Simulation summary

## AlB3P4 (R3m)
PET-OMat-S (machine-learned potential) results
formation energy: -0.28 eV/atom

## tantalum tungsten titanium sulfide (TaWTiS6) (Cm)
LDA results
remark: doubtful: it includes the strain energy of another functional's geometry
formation energy: -1.26 eV/atom

## zirconium niobium magnesium carbide (Zr3NbMg2C2) (P3m1)
r²SCAN results
formation energy: -0.50 eV/atom

## vanadium carbide (V2C) (Pnma)
OFR2 results
formation energy: -0.59 eV/atom
experimental value: V2C (phase not stated): formation enthalpy = -147.5 kJ/mol (298 K)

## Ce2CoIr3B4C2 (C222)
PBEsol results
formation energy: -0.57 eV/atom

## ruthenium nickel silicide (RuNi3Si2) (P-6m2)
RPA@r2SCAN results
formation energy: -0.30 eV/atom

## chromium tungsten boride (CrWB4) (P6/mmm)
MS-PBEl results
remark: doubtful
formation energy: -0.18 eV/atom

## C6H6FNO (P21)
r2SCAN+D3(BJ) results
formation energy: -0.32 eV/atom

## Ni-Pd-Cu-Sn compound Ni2PdCuSn4 (P-3m1)
r²SCAN results
formation energy: -0.22 eV/atom

## Co-Cu-Al compound Co2CuAl4 (C2/m)
HSE06 results
remark: doubtful: it includes the strain energy of another functional's geometry
formation energy: -0.14 eV/atom

## PdNiInBi (P4mm)
HSE06 results
remark: doubtful: it includes the strain energy of another functional's geometry
formation energy: -0.17 eV/atom

## Rh-In compound RhIn2 (Fm-3m)
OFR2 results
formation energy: -0.35 eV/atom